Simulation summary

According to r2SCAN, Ba2ZnRhO6 in Fm-3m has an average Ba Bader charge of 1.61 e, an average Zn Bader charge of 1.43 e, an average Rh Bader charge of 1.94 e and an average O Bader charge of -1.10 e.